Calculated properties

| compound | case | theory | remark | binding energy Eb of the oxygen 1s level with respect to the vacuum level of the surface without adsorbates (calibrated to one measured line) [eV] | O 1s CLS relative to the substrate component [eV] | ΔBE_initial(O 1s) vs. substrate peak [eV] | relaxation contribution to the O 1s chemical shift with respect to the substrate peak [eV] |
|---|---|---|---|---|---|---|---|
| amorphous SiO2 with 4.1 Si-CH3 groups/nm² | O atom (bonded to C and Si of the surface) of reacted atomic O (turned into CH3O (with CH3 from the slab, on Si)), at a coverage of 0.69/nm² | r²SCAN ΔSCF on r²SCAN+rVV10 geometries | its lab check passed, but had no case like this; one small patch, and a learned potential made the glass; other products may be lower | 537.27 | -0.07 | -0.29 | 0.22 |